{"formula": "α-alumina", "sg": "No. 167", "case": "defect pair of an O self-interstitial and Y at the Al position (Oᵢ–Y_Al), charge +1, spin 1/2, about C1 symmetry, nucleus: Al with 6 O at 1.77 to 1.96 Å, 1.79 Å from the atom with the most spin", "xc": "PBEsol on HSE06 geometries", "remark": "the isotropic part lacks core polarization", "isotropic component of the aluminum-27 hyperfine interaction [MHz]": -12.0, "²⁷Al anisotropic hyperfine constant b (A∥ = a + 2b) [MHz]": 1.15}
{"formula": "wurtzite AlN", "sg": "P63mc", "case": "Tc on Al's site, charge +1, spin 1/2, about Cs symmetry, nucleus: Al with 4 N at 1.89 to 1.91 Å, 3.22 Å from the atom with the most spin", "xc": "r2SCAN on HSE06 geometries", "remark": "the isotropic part lacks core polarization", "isotropic component of the aluminum-27 hyperfine interaction [MHz]": 12.5, "²⁷Al anisotropic hyperfine constant b (A∥ = a + 2b) [MHz]": 1.75}